amorphous InGaZnO4 (cooled at 3 K/ps), In atom (neighbours O at 2.08, 2.08, 2.10, 2.17 and 2.24 Å; nearest metal Zn at 2.89 Å), defect-free, quenched sample 1 by HSE06 ΔSCF on r2SCAN geometries (remark: not checked against measurements; a learned potential made the glass) -> In 3d BE shift vs. mean In BE of the defect-free film 0.24 eV